Compound  Symmetry  Case  Theory  Remark  Result
Al4CuNiPt2  Amm2, orthorhombic  [001]–[010] shear strain: +4.5%  PBE  -  density of states N(E) averaged over approximately EF ± 0.2 eV 0.287 states/eV per atom; strain energy per atom 7.734 meV atom⁻¹; tangential stress 3.937 GPa
ordered LuIn1.5Al1.5  Pmm2, orthorhombic  constrained to the Lu2In3Ga3 lattice  LDA  doubtful  density of states N(E) averaged over approximately EF ± 0.2 eV 0.387 states/eV per atom
SnNbS2Se2  P3m1, trigonal  +0.8% equibiaxial strain in (0001)  vdW-DF-cx  -  density of states N(E) averaged over approximately EF ± 0.2 eV 0.437 states/eV per atom
MgHfOs2C4  P4mm  -  LDA  -  density of states N(E) averaged over approximately EF ± 0.2 eV 0.498 states/eV per atom